First-principles data

crystal  system  method  remark  result
α-cristobalite SiO2(101) with 4.9 single silanols per nm²  reaction O-SiCl3* + H2O + H2O → O-SiCl2(OH)* + HCl + H2O (co-reactant's ligand exchange; following O-H* + SiCl4 → O-SiCl3* + HCl; the grafted Si is bonded to one O of the surface), 1.63 nm² cell  HSE06-D3(BJ)//r2SCAN+rVV10  not checked against measurements  co-adsorption energy of both molecules before reaction, negative if bound -1.46 eV; E(separated products) − E(separated reactants) -0.06 eV; overall reaction energy at the best site found, separated reactants to separated products -0.39 eV; reaction energy to the adsorbed product state, referenced to the separated reactants, before desorption -1.07 eV; combined desorption energy of both gas-phase products 1.02 eV
β-Si3N4(0001) with a mixed termination of 6.0 NH2 nm⁻² and 6.0 NH nm⁻²  etch step (*N)2(*NH)GeF + HF(g) + H2O(g) → (*N)2GeF2···*NH2 + H2O(g) (HF adding across the Ge-N back bond (to *NH), with H2O as the proton's relay; Ge in place of the reacting Si atom), cell area 1.50 nm²  r2SCAN+rVV10  not checked against measurements  co-adsorption energy of the two reactant molecules (negative if bound) -1.26 eV; net energy change from isolated reactants to isolated products -0.19 eV; E(adsorbed products) − E(separated reactants) -0.88 eV; energy required to desorb the volatile reaction product 0.69 eV
slab of Ge(110) whose top-layer atoms are each capped with one H  etch step (*Ge)(*GeH)2GeF + HF(g) + H2O(g) → (*Ge)(*GeH)GeF2 + *GeH2 + H2O(g) (HF breaking the Ge-Ge chain bond, with H2O as the proton's relay), cell area 1.36 nm²  rev-vdW-DF2//r2SCAN+rVV10  not checked against measurements  co-adsorption energy of the two reactant molecules (negative if bound) -0.91 eV; net energy change from isolated reactants to isolated products 0.53 eV; E(adsorbed products) − E(separated reactants) 0.24 eV; energy required to desorb the volatile reaction product 0.29 eV
Si(111) whose top-layer Si atoms each carry one H  etch step (*Si)3SiF + HF(g) + NH3(g) → (*Si)2SiF2 + *SiH + NH3(g) (HF breaking the Si-Si back bond, with NH3 as the proton's relay), 1.15 nm² supercell  ωB97M-V//r2SCAN+rVV10 with a CCSD(T) cluster correction  not checked against measurements  co-adsorption energy of both molecules before reaction (negative if bound) -0.84 eV; energy of reaction between the separated reactants and the separated products -0.55 eV; reaction energy to the adsorbed products, referenced to the separated reactants, excluding desorption -0.68 eV; energy of the desorbed gaseous product relative to its adsorbed state 0.13 eV
(110)-oriented rutile GeO2 whose fluorinated surface holds 5.6 terminal and 5.6 bridging F ligands per square nanometre  etch step *GeF + *O + HF(g) + H2O(g) → *GeF-F + *O-H + H2O(g) (HF splitting its H-F bond over GeF and O, with H2O as the proton's relay), 1.07 nm² supercell  RPBE//r2SCAN+rVV10  not checked against measurements; sensitive to the slab's thickness  co-adsorption energy of both molecules before reaction (negative if bound) -0.28 eV
2×1-reconstructed Si0.5Ge0.5(100) surface, one H per dimer atom  etch step (*Si)2(*SiH)GeF + HF(g) + H2O(g) → (*Si)2GeF2 + *SiH2 + H2O(g) (HF breaking the Ge-Si dimer bond, with H2O as the proton's relay), initial first coordination shell of one Ge: F at 1.76 Å and Si at 2.40, 2.41, 2.45 Å, in-plane cell area 1.22 nm²  ωB97M-V//r2SCAN+rVV10  not checked against measurements; one random arrangement of the alloy  co-adsorption energy of both molecules before reaction (negative if bound) -0.92 eV; energy of reaction between the separated reactants and the separated products -0.80 eV; reaction energy to the adsorbed products, referenced to the separated reactants, excluding desorption -1.11 eV; energy of the desorbed gaseous product relative to its adsorbed state 0.31 eV
chlorinated rutile TiO2(110) (2.6 terminal Cl/nm², 2.6 bridging Cl/nm²)  etch step *TiCl + *O + HF(g) + HF(g) → *TiCl-F + *O-H + HF(g) (HF splitting its H-F bond over TiCl and O, with a second HF as the proton's relay), 1.15 nm² supercell  rev-vdW-DF2//r2SCAN+rVV10  not checked against measurements; includes the strain of a crowded layer; sensitive to the slab's thickness  co-adsorption energy of both molecules before reaction (negative if bound) -1.19 eV